Simulation summary

| formula | symmetry | case | theory | calculated band gap [eV] |
|---|---|---|---|---|
| RuTaAs | #216 | under biaxial strain of +3% in the (111) plane, other dimensions fixed | HSE06 hybrid DFT | 0.9 |